Calculated properties

crystal	symmetry	system	method	remark	result	experimental value
CsF	-	two-dimensional crystal, on the lattice of TlF	r²SCAN	-	mean nearest-neighbour distance 2.728 Å; vertical distance between the top and bottom atoms 3.663 Å; ⟨d_NN⟩ (Cs site, 5-fold coordination) 2.753 Å	-
Ti2SiGe3	C2	+0.5% uniaxial strain along [001]	r²SCAN	-	volume per atom 15.4 Å³ per atom	-
Gd₂SeO	No. 166	-	SevenNet-l3i5 (machine-learned potential)	-	bulk elastic modulus 109 GPa	-
Ni2In-type Co₂Ge	-	at 4.5 GPa	r²SCAN	-	volume per atom 11.0 Å³ per atom	-
Ag2Li4BiSb	P4/nmm	+1% uniaxial strain along [100]	PBEsol	-	volume per atom 17.8 Å³ per atom	-
Ba4PbTi5O15	P4/mmm	+1.5% biaxial strain in the (001) plane	PBE	-	ε_⊥ (normal to the (001) plane) -1.059 %	-
Ti2S3Se	-	sheet	PBEsol	doubtful	work function φ 5.56 eV	-
Ag₂Cu₃Al₃	No. 187	-	SevenNet-l3i5 (machine-learned potential)	without LO-TO splitting	maximum zone-center phonon frequency (no LO-TO splitting) 378 cm-1	-
CrMnSi2	P21	+3% uniaxial strain along [010]	PBE	-	maximum distance from Mn to its first-shell neighbors 2.868 Å; mean transverse normal strain -0.689 %	-
AuAgIn	P63/mmc	on the lattice of AuNiIn	PBEsol	-	density of states within about 0.2 eV of the Fermi energy 0.162 states/eV per atom	-
willemite-II Si₃N₄	-	-	rSCAN	doubtful: it includes the strain energy of another functional's geometry	enthalpy of formation -1.24 eV atom⁻¹	Si3N4 (β, P63): formation enthalpy -852 kJ/mol
WHfO₄	No. 65	-	LDA	-	volume per atom 11.6 Å³ per atom	-
Pb₂STe	No. 12	-	PBEsol	doubtful	CBM effective mass 0.13 mₑ	-
Ta₂N₂PF	No. 7	-	rev-vdW-DF2	-	density of states within about 0.4 eV of the Fermi energy 0.292 states/eV per atom	-
WZrS₄	No. 1	-	PBE	-	ρ 3.984 g/cc; mean nearest-neighbour distance 2.304 Å; unit-cell parameter a 8.112 Å; b-axis length 8.132 Å; unit cell dimension c 11.54 Å	-
Ta4Nb4SiCN4	C222	-4.5% biaxial strain in the (001) plane	PBEsol	-	volume per atom 12.1 Å³ per atom	-
rutile-type MnF₂	-	-	PBE+U	-	largest single-site spin moment (m_max) 4.672 Bohr magnetons	ordered moment 5 μB (rutile, for Mn)
molybdomenite (PbSeO₃)	-	-	r2SCAN+rVV10	without LO-TO splitting	maximum zone-center phonon frequency (no LO-TO splitting) 794 cm-1	-
Zn₂SnGeO₆	No. 12	-2% uniaxial strain along [001]	rigid-ion Morse (force field)	-	strain energy 3.934 meV/atom; σ (uniaxial, tension positive) -5.595 GPa	-
MgZnSc₄O₈	No. 216	-1.2% uniaxial strain along [001]	rev-vdW-DF2	-	CBM effective mass 0.56 mₑ	-
hcp Ir	No. 194	-2% biaxial strain in the (0001) plane	LAK	doubtful	average Fermi velocity 5.716 10⁵ m/s	-
AgLiTa₂O₆	No. 146	on the lattice of NaLiTa2O6	PBE	-	mean nearest-neighbour distance 2.008 Å; ⟨d_NN⟩ (Ag site, 6-fold coordination) 2.545 Å	-
TaNb₂VO₁₀	No. 81	-	MACE-MPA-0 (machine-learned potential)	doubtful	bulk elastic modulus 72 GPa	-
WMoN₂	No. 156	+2% biaxial strain in the (10-10) plane, other dimensions held	PBE	doubtful	average Fermi velocity 3.306 10⁵ m/s	-